Computed values

According to MACE-MPA-0 (machine-learned potential), Ba4O3 in P-43m has a shear modulus (Hill average) of 9.24 GPa, a Young's modulus (Hill average) of 24.44 GPa, an elastic constant C11 of 30.78 GPa, an elastic constant C12 of 19.01 GPa, an elastic constant C44 of 12.50 GPa and a Poisson's ratio (Hill average) of 0.322.
According to PET-MAD-S 1.6 (machine-learned potential), LiVSe$_3$ in Cm, monoclinic has a shear modulus (Hill average) of 6.38 GPa, a Young's modulus (Hill average) of 17.04 GPa, a Poisson's ratio (Hill average) of 0.336, a longitudinal speed of sound in a polycrystal of 2.611 km/s, a transverse speed of sound in a polycrystal of 1.298 km/s and an elastic Debye temperature of 146.7 K.
At the PET-OMat-S (machine-learned potential) level, ordered Sr$_{0.25}$Ca$_{0.75}$Se$_2$ in P2, monoclinic shows a shear modulus (Hill average) of 14.97 GPa, a Young's modulus (Hill average) of 39.24 GPa, a highest zone-centre vibration of the computed cell of 234.8 cm⁻¹, an energy of mixing from SrSe2 and CaSe2 in the C2/c structure of 3.935 meV/atom, a Poisson's ratio (Hill average) of 0.311 and a longitudinal speed of sound in a polycrystal of 3.588 km/s.
According to HSE06, Ge2SO3 in P21 has a shear modulus (Hill average) of 23.28 GPa, a Young's modulus (Hill average) of 52.20 GPa, a highest zone-centre vibration of the computed cell of 950.3 cm⁻¹, an energy of mixing from GeO2 and GeS2 in the P41212 structure of 37.48 meV/atom, a Poisson's ratio (Hill average) of 0.121 and a longitudinal speed of sound in a polycrystal of 3.941 km/s.
At the PET-OMat-S (machine-learned potential) level, Al$_3$B$_4$N$_7$ in R3m, rhombohedral shows a shear modulus (Hill average) of 165.9 GPa, a Young's modulus (Hill average) of 409.5 GPa, an elastic constant C11 of 465.9 GPa, an elastic constant C12 of 161.8 GPa, an elastic constant C13 of 90.76 GPa and an elastic constant C33 of 707.6 GPa.
According to EAM (force field), MoFe$_4$ in I4/m, tetragonal has a shear modulus (Hill average) of 83.23 GPa, a Young's modulus (Hill average) of 217.0 GPa, an elastic constant C11 of 289.9 GPa, an elastic constant C12 of 108.9 GPa, an elastic constant C13 of 150.3 GPa and an elastic constant C33 of 259.9 GPa.
At the PBEsol level, HfNH in F$\bar{4}$3m, cubic shows a shear modulus (Hill average) of 110.3 GPa, a Young's modulus (Hill average) of 283.4 GPa, an elastic constant C11 of 388.4 GPa, an elastic constant C12 of 134.1 GPa and an elastic constant C44 of 100.3 GPa.
According to PET-OMAD-S (machine-learned potential), PdPtAs4 in P21/c has a shear modulus (Hill average) of 66.67 GPa, a Young's modulus (Hill average) of 170.7 GPa, a highest zone-centre vibration of the computed cell of 267.8 cm⁻¹, an energy of mixing from PtAs2 and PdAs2 in the Pa-3 structure of -1.512 meV/atom, a Poisson's ratio (Hill average) of 0.281 and a longitudinal speed of sound in a polycrystal of 4.854 km/s.
According to rVV10, BeMgSn$_2$Sb$_4$ in I$\bar{4}$2m, tetragonal has a shear modulus (Hill average) of 20.36 GPa, a Young's modulus (Hill average) of 52.42 GPa, an elastic constant C11 of 62.43 GPa, an elastic constant C12 of 31.27 GPa, an elastic constant C13 of 32.22 GPa and an elastic constant C33 of 54.52 GPa.
At the PET-OMAD-S (machine-learned potential) level, CuAu-ordered Al$_{0.5}$Ga$_{0.5}$N shows a shear modulus (Hill average) of 106.6 GPa, a Young's modulus (Hill average) of 269.1 GPa, a highest zone-centre vibration of the computed cell of 696.1 cm⁻¹, a Poisson's ratio (Hill average) of 0.262, a longitudinal speed of sound in a polycrystal of 8.349 km/s and a transverse speed of sound in a polycrystal of 4.745 km/s.
According to PET-OMAD-S (machine-learned potential), Y2VAsO8 in I-4m2 has a shear modulus (Hill average) of 53.41 GPa, a Young's modulus (Hill average) of 141.3 GPa, a highest zone-centre vibration of the computed cell of 882.0 cm⁻¹, an energy of mixing from YVO4 and YAsO4 in the I41/amd structure of -1.309 meV/atom, a Poisson's ratio (Hill average) of 0.323 and a longitudinal speed of sound in a polycrystal of 6.711 km/s.
According to MACE-MPA-0 (machine-learned potential), GaAlBSb$_3$ in Imm2, orthorhombic has a shear modulus (Hill average) of 24.58 GPa, a Young's modulus (Hill average) of 64.96 GPa, a Poisson's ratio (Hill average) of 0.322, a Vickers hardness (empirical estimate) of 3.711 GPa, a longitudinal speed of sound in a polycrystal of 4.279 km/s and a transverse speed of sound in a polycrystal of 2.194 km/s.
According to MACE-MPA-0 (machine-learned potential), NbVTa2 in Fm-3m has a shear modulus (Hill average) of 39.22 GPa, a Young's modulus (Hill average) of 109.5 GPa, an elastic constant C11 of 249.4 GPa, an elastic constant C12 of 140.3 GPa, an elastic constant C44 of 31.38 GPa and a Poisson's ratio (Hill average) of 0.397.
According to PET-OMAD-S (machine-learned potential), In$_2$Al$_2$PSb$_3$ in P3m1, trigonal has a shear modulus (Hill average) of 21.96 GPa, a Young's modulus (Hill average) of 57.48 GPa, an elastic constant C11 of 76.90 GPa, an elastic constant C12 of 37.40 GPa, an elastic constant C13 of 30.95 GPa and an elastic constant C33 of 100.7 GPa.
According to SevenNet-l3i5 (machine-learned potential), MgCuF4 in P21/c has a shear modulus (Hill average) of 33.00 GPa, a Young's modulus (Hill average) of 86.62 GPa, a Poisson's ratio (Hill average) of 0.312, a longitudinal speed of sound in a polycrystal of 5.572 km/s, a transverse speed of sound in a polycrystal of 2.910 km/s and an elastic Debye temperature of 427.7 K.
According to PBEsol, KRb3Ag2Sb2 in Pm, no. 6 has a shear modulus (Hill average) of 8.22 GPa, a Young's modulus (Hill average) of 21.37 GPa, a highest zone-centre vibration of the computed cell of 194.2 cm⁻¹, an energy of mixing from Rb2AgSb and K2AgSb in the Cmcm structure of 2.272 meV/atom, a Poisson's ratio (Hill average) of 0.300 and a longitudinal speed of sound in a polycrystal of 2.560 km/s.
At the PBEsol level, Y$_3$Ag$_3$ZrTe$_8$ in R$\bar{3}$m, rhombohedral shows a shear modulus (Hill average) of 14.89 GPa, a Young's modulus (Hill average) of 40.55 GPa, an elastic constant C11 of 82.07 GPa, an elastic constant C12 of 30.85 GPa, an elastic constant C13 of 37.16 GPa and an elastic constant C33 of 65.50 GPa.
According to HSE06, SrZrCo$_2$ in P4/mmm, tetragonal (remark: doubtful) has a shear modulus (Hill average) of 37.62 GPa, a Young's modulus (Hill average) of 91.87 GPa, an elastic constant C11 of 114.5 GPa, an elastic constant C12 of 32.68 GPa, an elastic constant C13 of 23.49 GPa and an elastic constant C33 of 106.6 GPa.
According to SevenNet-0 (machine-learned potential), Ba3BeN2O in P4/mmm has a shear modulus (Hill average) of 15.55 GPa, a Young's modulus (Hill average) of 43.14 GPa, an elastic constant C11 of 93.35 GPa, an elastic constant C12 of 43.53 GPa, an elastic constant C13 of 49.07 GPa and an elastic constant C33 of 106.3 GPa.
At the MACE-MPA-0 (machine-learned potential) level, MgPb$_3$S$_2$Se$_2$ in R3m, rhombohedral shows a shear modulus (Hill average) of 22.92 GPa, a Young's modulus (Hill average) of 59.66 GPa, an elastic constant C11 of 74.19 GPa, an elastic constant C12 of 33.85 GPa, an elastic constant C13 of 39.24 GPa and an elastic constant C33 of 77.79 GPa.
According to EAM (force field), Ag$_8$Al in I4/mmm, tetragonal has a shear modulus (Hill average) of 29.80 GPa, a Young's modulus (Hill average) of 81.32 GPa, an elastic constant C11 of 151.3 GPa, an elastic constant C12 of 60.06 GPa, an elastic constant C13 of 88.76 GPa and an elastic constant C33 of 121.5 GPa.
At the SevenNet-0 (machine-learned potential) level, Zn$_2$Al$_3$ in R$\bar{3}$m, rhombohedral shows a shear modulus (Hill average) of 11.15 GPa, a Young's modulus (Hill average) of 31.56 GPa, an elastic constant C11 of 86.60 GPa, an elastic constant C12 of 60.17 GPa, an elastic constant C13 of 48.98 GPa and an elastic constant C33 of 72.34 GPa.
According to PET-OMat-S (machine-learned potential), Ti$_2$RhPtPb$_2$ in P$\bar{6}$m2, hexagonal has a shear modulus (Hill average) of 27.53 GPa, a Young's modulus (Hill average) of 76.71 GPa, an elastic constant C11 of 187.9 GPa, an elastic constant C12 of 140.3 GPa, an elastic constant C13 of 63.80 GPa and an elastic constant C33 of 181.5 GPa.
At the PET-MAD-S 1.6 (machine-learned potential) level, Zr$_3$InC in Pm$\bar{3}$m, cubic shows a shear modulus (Hill average) of 64.59 GPa, a Young's modulus (Hill average) of 165.9 GPa, an elastic constant C11 of 232.7 GPa, an elastic constant C12 of 75.67 GPa, an elastic constant C44 of 56.68 GPa and a Poisson's ratio (Hill average) of 0.284.